Simulation summary

formula, space group, system, functional, electron affinity χ [eV]
Ti3Pt2NiSi3, Imm2, "(010) surface, 12.2 Å film", hybrid DFT (HSE06), 3.94